DFT results

According to HSE06 on r2SCAN geometries, I-doped wurtzite CdSe (P6₃mc) with 6.25% of the Se sites replaced by I (1.1×10²¹ cm⁻³) (without spin-orbit coupling, r2SCAN+rVV10 cell size and shape kept as before doping, periodically spaced neutral dopants) (remark: not checked against measurements) has a band velocity relative to the undoped band's (corrected for the array's band folding, at the Fermi surface) of 1.01, a spectral weight kept by the unfolded band (at the Fermi surface) of 95 %, a share of the band on I (at the Fermi surface) of 2.5 % and a share of the band on the replaced atom before doping (at the Fermi surface) of 3.4 %. At the HSE06 on r2SCAN geometries level, 1.4×10²¹ cm⁻³ Cd-doped GaAlAs2 (P-4m2 host, Al-site dopant fraction 12.5%) (ordered alloy supercell, periodic charge-neutral doping, pristine r2SCAN lattice constants, SOC not included) (remark: not checked against measurements; the mass is rough, as the band is strongly mixed) shows a band velocity relative to the undoped band's (corrected for the array's band folding, at the Fermi surface) of 0.97.